DFT results

Within r²SCAN, Be3CoS4 (P-43m) is found to have a magnetic moment per atom of 0.00 μB/atom.
Within r²SCAN, Sc2Ir4ZnAl (P4/mmm) is found to have a magnetic moment per atom of 0.00 μB/atom.
Within r²SCAN, Mg2Rh3B2 (Cmmm) is found to have a magnetic moment per atom of 0.00 μB/atom.
Within r²SCAN, Fe2Al3Si (Fd-3m) is found to have a magnetic moment per atom of 0.00 μB/atom.